First-principles data

At the HSE06 level, non-defect In-O bond near the interface of a-InGaZnO4 covered by a-SiO2 (1.8 Å into the amorphous InGaZnO4 from interface 1, total charge 0, reaction: among the atoms of In-O + HF, a step that breaks In-O, In-O, Zn-O, Zn-F, Zn-O and O-H and forms In-O, In-F, Zn-O, Zn-O and O-H) (remark: one path at one site in one model; may include a change elsewhere in the stack; not checked against measurements) shows an energy of the initial state relative to the neutral site alone and HF in the gas of -0.05 eV and an energy of the final state relative to the neutral site alone and HF in the gas of -0.19 eV.

According to r2SCAN+rVV10, a regular Si-N bond near the interface of nitrided SiO2 on 4H-SiC(11-20) (0.8 Å into the 4H-SiC from interface 1, total charge 0, reaction: among the atoms of Si-N + HF, a step that breaks F-H and forms Si-F and N-H) (remark: one path at one site in one model; not checked against measurements) has an energy of the initial state relative to the neutral site alone and HF in the gas of -0.25 eV and an energy of the final state relative to the neutral site alone and HF in the gas of 0.20 eV.